## a Ti vacancy in a stack of monoclinic HfO2(010) between TiN(001) electrodes, in the electrode's outer plane at interface 1, at a site bonded to 5 N + 1 O, 9.4×10¹³ per cm²
HSE06 results
remark: one site in one model; only its sign was checked against measurements
shift of the electron barrier (positive if the effective work function rises): 0.44 eV

## interstitial O in a stack of amorphous ZrO2 sandwiched between TiN(001) electrodes, 2.0 Å from the electrode's outer plane at interface 2, 8.6×10¹³ per cm²
LAK results
remark: one site in one model; the defect moves or rebonds away from this site; includes a wider rearrangement of the stack; the oxide holds a little charge at the Fermi level; only its sign was checked against measurements
shift of the electron barrier (positive if the effective work function rises): 0.00 eV

## interstitial H in a stack of monoclinic HfO2(010) between W(110) electrodes with 5.6 more O per nm², 3.3 Å inside the electrode from interface 1, 9.4×10¹³ per cm²
r²SCAN results
remark: one site in one model; only its sign was checked against measurements
shift of the electron barrier (positive if the effective work function rises): 0.00 eV